First-principles data

AsFeO$_3$ (#160), +2.25% [1$\bar{1}$00]/[0001] shear strain by CHGNet 0.3.0 (machine-learned potential) → strain energy E$_s$ 0.201 meV/atom, shearing stress 0.200 GPa
Hf$_3$Zr$_2$TiN$_6$ (#8), -1% strain applied along the [100] axis by MACE-MPA-0 (machine-learned potential) → strain energy E$_s$ 1.405 meV/atom, stress along the uniaxial loading direction (positive for tension) -3.947 GPa
WCr$_2$Si$_6$ (#21), +1% (001) biaxial strain by PBEsol → strain energy E$_s$ 3.231 meV/atom, mean in-plane stress σ$_∥$ (positive = tensile) 4.236 GPa
WSiC2 (Cm), -0.5% uniaxial strain along [100] by PBEsol → strain energy E$_s$ 0.306 meV/atom, stress along the uniaxial loading direction (positive for tension) -1.587 GPa
CoFePt$_2$Ni$_4$ (#47), -1.6% (001) biaxial strain by MACE-MPA-0 (machine-learned potential) → strain energy E$_s$ 6.016 meV/atom, mean in-plane stress σ$_∥$ (positive = tensile) -5.037 GPa
rock salt hafnium carbide, +0.5% (110) biaxial strain by PET-MAD-S 1.6 (machine-learned potential) → strain energy E$_s$ 0.946 meV/atom, mean in-plane stress σ$_∥$ (positive = tensile) 2.437 GPa
ordered PbS$_{0.375}$Se$_{0.625}$ (#6), -1.6% (001) biaxial strain by rev-vdW-DF2 → strain energy E$_s$ 6.952 meV/atom, mean in-plane stress σ$_∥$ (positive = tensile) -2.501 GPa
Sb$_2$S$_3$ (antimony sulfide) (#12), under uniaxial strain of -4.5% in the [100] direction, other dimensions fixed by SevenNet-0+D3(BJ) (machine-learned potential) → strain energy E$_s$ 9.478 meV/atom, stress along the uniaxial loading direction (positive for tension) -3.125 GPa
NbTi$_3$Si$_2$Ge$_2$ (#47), +1.5% strain applied along the [010] axis by PET-OMat-S (machine-learned potential) → strain energy E$_s$ 1.194 meV/atom, stress along the uniaxial loading direction (positive for tension) 1.692 GPa
ordered Ge$_{0.8}$Si$_{0.2}$ (#74), (010) biaxial strain, ε$_∥$ = -2.25%, ε$_⊥$ = 0 by GFN1-xTB (tight binding) → strain energy E$_s$ 13.69 meV/atom, mean in-plane stress σ$_∥$ (positive = tensile) -4.277 GPa
LiC6 (P6/mmm), +1.5% biaxial strain in the (0001) plane by PET-OMAD-S (machine-learned potential) → strain energy E$_s$ 11.67 meV/atom, mean in-plane stress σ$_∥$ (positive = tensile) 14.57 GPa
Zn$_2$Hg$_2$S$_2$TeSe (#6), -0.5% (001) biaxial strain by Stillinger-Weber (force field) → strain energy E$_s$ 0.477 meV/atom, mean in-plane stress σ$_∥$ (positive = tensile) -0.581 GPa
antifluorite sodium oxide, +1.5% [001]/[110] shear strain by r2SCAN+D3(BJ) → strain energy E$_s$ 0.246 meV/atom, shearing stress 0.465 GPa
Li$_3$TaO$_4$ (lithium orthotantalate) (#31), under uniaxial strain of +1% in the [001] direction, other dimensions fixed by PBEsol → strain energy E$_s$ 0.174 meV/atom, stress along the uniaxial loading direction (positive for tension) 0.529 GPa
HfSSe (#156), -3.6% (0001) biaxial strain by optB88-vdW → strain energy E$_s$ 31.86 meV/atom, mean in-plane stress σ$_∥$ (positive = tensile) -6.231 GPa
ScInO$_3$ (#194), (10$\bar{1}$0) biaxial strain, ε$_∥$ = +3%, ε$_⊥$ = 0 by PBEsol (remark: doubtful) → strain energy E$_s$ 22.39 meV/atom